Formula & Case & Functional & Remark & Ru solute magnetic moment [Bohr magnetons] \\
\hline
Ru solute at the Cu Σ5(310)[001] STGB (fcc) & occupying Cu lattice sites, 1.24 solutes per nm² & r²SCAN & the functionals differ on the solute's moment & 1.21 \\